formula & space group & functional & computed energy band gap [eV] \\
\hline
Sn2GaZnBa & I-4m2 & DFT-HSE06 & 0.00 \\